{"formula": "Nb5Ge2Sb", "sg": "I4/mcm", "case": "neutral hydrogen interstitial, 32-atom cell, from the pure elements", "xc": "vdW-DF3-opt2", "remark": "doubtful: it includes the strain energy of another functional's geometry", "formation energy [eV]": -0.56}
{"formula": "TiMo2NbSe8", "sg": "Pmm2", "case": "neutral selenium vacancy defect (next to 2 Mo and 1 Ti), 24-atom cell, from the pure elements", "xc": "rVV10", "formation energy [eV]": 2.06}
{"formula": "CsLaCdTe3", "sg": "Cmcm", "case": "neutral lanthanum on the cadmium site, 36-atom cell, from the pure elements", "xc": "SevenNet-0 (machine-learned potential)", "formation energy [eV]": -1.53}
{"formula": "Cd5HgS3Se3", "sg": "P3m1", "case": "neutral S vacancy (site 3 of 3), 36-atom cell, from the pure elements", "xc": "TPSS", "remark": "doubtful: it includes the strain energy of another functional's geometry", "formation energy [eV]": 2.53}
{"formula": "Sr3Bi2Se6", "sg": "R-3m", "case": "neutral strontium on the bismuth site, 33-atom cell, from the pure elements", "xc": "rMS-RPBEl", "remark": "doubtful: it includes the strain energy of another functional's geometry", "formation energy [eV]": -2.60}
{"formula": "Y5Ir2Sb", "sg": "Fmmm", "case": "neutral yttrium vacancy defect (3-fold site), 32-atom cell, from the pure elements", "xc": "PBEsol", "formation energy [eV]": 2.69}
{"formula": "TeS", "sg": "P212121", "case": "neutral sulfur on the tellurium site (site 2 of 2), 32-atom cell, S-rich", "xc": "LDA", "remark": "doubtful: it includes the strain energy of another functional's geometry", "formation energy [eV]": -0.06}
{"formula": "GeSi3", "sg": "Pmm2", "case": "neutral Si vacancy (next to 2 Ge and 2 Si), 32-atom cell, Ge-rich", "xc": "SCAN+rVV10", "remark": "doubtful: it includes the strain energy of another functional's geometry", "formation energy [eV]": 3.57}
{"formula": "ScTi3", "sg": "Pmmn", "case": "neutral scandium on the titanium site (site 1 of 2), 32-atom cell, Ti-rich", "xc": "vdW-DF", "remark": "doubtful: it includes the strain energy of another functional's geometry", "formation energy [eV]": 0.12}
{"formula": "CeRu2P2", "sg": "I4/mmm", "case": "neutral cerium vacancy defect, 25-atom cell, from the pure elements", "xc": "PBEsol", "formation energy [eV]": 3.79}
{"formula": "YPd3AuB", "sg": "P-31m", "case": "neutral palladium on the yttrium site (18-fold site), 36-atom cell, from the pure elements", "xc": "r2SCAN", "formation energy [eV]": 2.40}
{"formula": "V5GaGe2", "sg": "C2/c", "case": "neutral Ge-on-Ga antisite, 32-atom cell, from the pure elements", "xc": "r2SCAN+SOC", "remark": "doubtful: it includes the strain energy of another functional's geometry", "formation energy [eV]": -0.30}